First-principles data

Crystal  Symmetry  Method  Remark  Result
Fr$_4$NpF$_{10}$  I4/m, #87  r2SCAN shifted to the HSE06 gap  -  refractive index at long wavelengths 1.69; electronic permittivity 2.85; refractive index at 589 nm 1.46; birefringence at long wavelengths 0.058; birefringence at 589 nm 0.213; onset of direct absorption at 1 per μm 1.75 eV
YAgBi2  P4/nmm  r2SCAN+rVV10  metallic, and in good metals electrons carry most of the heat  electronic thermal conductivity by Wiedemann Franz at 300 K (r2SCAN) 32 W/(m K); bulk over shear modulus 2.45; longitudinal sound speed 3.23 km/s; transverse sound speed 1.66 km/s; mean sound speed 1.86 km/s; Debye temperature 187 K; minimum lattice thermal conductivity 0.42 W/(m K)
HoTe$_2$O$_5$Cl  P$\bar{1}$, #2  r2SCAN+rVV10  4f levels left out  energy above hull 0.0 meV/atom; density 6.11 g/cm³; formation energy with spin-orbit coupling -2.006 eV/atom
Ti5Ni3  I4/mcm  r²SCAN  -  resistivity times mean free path along worst axis 22.5 ×10⁻¹⁶ Ω m²
Gd2(CN2)NCl  Cmmm  r²SCAN  -  largest spin moment within a sphere 6.84 μB
ZnTcF6  R-3  r²SCAN  -  energy above hull 0.0 meV/atom; cohesive energy 4.15 eV/atom; density 4.48 g/cm³
laurionite-type Ba(OH)Cl  -  r²SCAN  -  electron mass (along a) 0.53 m_e; electron mass (along c) 0.58 m_e; electron mass (along b) 0.68 m_e
TiRh6Ga  P4/mmm  r²SCAN  -  formation energy -0.51 eV per atom
Ce$_2$Mo$_2$C$_3$  C2/m, #12  r²SCAN  -  colour CIELAB (L*) 74; colour CIELAB (a*) -1; colour CIELAB (b*) 1; colour CIELAB (C*) 2
C$_{15}$H$_{13}$Cl$_3$N$_3$NdO  P$\bar{1}$, #2  r2SCAN+rVV10  -  mean Bader basin volume (N) 13.6 Å³; mean Bader basin volume (H) 5.5 Å³; mean Bader basin volume (Nd) 17.3 Å³; mean Bader basin volume (C) 10.2 Å³; mean Bader basin volume (O) 16.5 Å³; mean Bader basin volume (Cl) 32.8 Å³
LiSn2BrCl4  C2/m  HSE  -  computed band gap 3.42 eV
Y$_6$CO$_2$N$_2$  C2/m, #12  r²SCAN  -  field gradient Vzz (N) -0.57 ×10²¹ V/m²; field gradient's asymmetry (N) 0.54; quadrupole coupling size (N) 0.280 MHz; highest NQR line (N) 0.248 MHz
Sc$_5$Zr$_5$Ga$_6$  Amm2, #38  r²SCAN  -  plasma frequency 1.45 eV; rms Fermi velocity 1.50 ×10⁵ m/s; resistivity times mean free path 38.3 ×10⁻¹⁶ Ω m²; lowest plasma frequency 1.30 eV; highest plasma frequency 1.53 eV; resistivity times mean free path along best axis 35.5 ×10⁻¹⁶ Ω m²
CsAuS$_2$  P4/mbm, #127  r2SCAN + SOC  -  valence spin splitting 0.00 meV; valence spin splitting coefficient α 0.00 eV Å; conduction spin splitting 0.00 meV; conduction spin splitting coefficient α 0.00 eV Å
Zn$_4$In$_2$Ga$_5$  C2/m, #12  r²SCAN  -  electrons per atom (filled shells, Ga 4s) 1.4; band centre from the Fermi level (filled shells, Ga 4s) -5.95 eV; electrons per atom (filled shells, Ga 4p) 2.4; band centre from the Fermi level (filled shells, Ga 4p) -3.49 eV
Y3NiGe3  C2/m  r²SCAN  -  mean Bader charge (Y) 1.58 e; mean Bader charge (Ni) -0.65 e; mean Bader charge (Ge) -1.37 e
Cu$_2$AgAu$_2$Zn$_2$  C2/m, #12  r²SCAN  -  resistivity times mean free path along worst axis 13.0 ×10⁻¹⁶ Ω m²
CaCu4S3  Cmcm  r²SCAN  -  electron effective mass 0.32 electron masses
SrMn$_2$Pt$_3$  P6/mmm, #191  r²SCAN  -  electrons per atom (filled shells, Mn 3d) 5.5; band centre from the Fermi level (filled shells, Mn 3d) -3.15 eV; electrons per atom (filled shells, Pt 5d) 9.2; band centre from the Fermi level (filled shells, Pt 5d) -3.31 eV
Ba$_2$Te$_2$Se$_5$  Imma, #74  HSE  -  computed band gap 0.00 eV
KMnF$_3$  Pnma, #62  r2SCAN+U  -  hole mass (along b) 12 m_e; hole mass (along a) 12 m_e; hole mass (along c) 13 m_e
Ca$_2$Ga$_2$Sn  Cmmm, #65  r²SCAN  -  absorption of a small sphere in water (400 to 700 nm) 20 μm²/μm³; absorption of a small sphere in water (700 to 1350 nm) 4.2 μm²/μm³
Cs$_3$ScNp$_2$S$_6$  C2/m, #12  r2SCAN+rVV10  -  hole mass (along b) 0.96 m_e; hole mass (along a) 0.96 m_e
HfTiPd  P4/mmm, #123  r²SCAN  -  width of hyperbolic range 0.00 eV; mean interband ε2 from 800 to 2500 nm 35